Simulation summary

Within PET-MAD-S 1.6 (machine-learned potential), TaNb5N6 [#12] (under biaxial strain of -1% in the (001) plane) is found to have an energy relative to the unstrained structure of 3.932 meV per atom and a ⟨σ∥⟩ (tension positive) of -5.874 GPa.
SrCaTi2O6 [#63] (under biaxial strain of -1.5% in the (010) plane) was studied in PET-MAD-S 1.6 (machine-learned potential), where its average volume per atom equals 11.3 A^3/atom.
Ag2CuClBr2 [#156] was studied in PET-OMAD-S (machine-learned potential), where its average volume per atom equals 20.3 A^3/atom.
Within DFT-LDA, Pb3CdS4 [#166] (under biaxial strain of +3% in the (0001) plane) (remark: doubtful: the gap is so narrow that the bands may be inverted) is found to have an effective mass of electrons of 0.15 m_0.